Formula & Theory & Remark & Reaction energy relative to isolated adsorbed species, without coadsorbate interactions [eV] \\
\hline
the reaction SiH3F* → SiH2F* + H* on W(110) & rev-vdW-DF2 & not checked against measurements & -0.34 \\
conversion of adsorbed CH$_2$ and adsorbed oxygen into adsorbed CH and adsorbed OH on Ru(0001) & optB88-vdW//rev-vdW-DF2 & not checked against measurements & 0.12 \\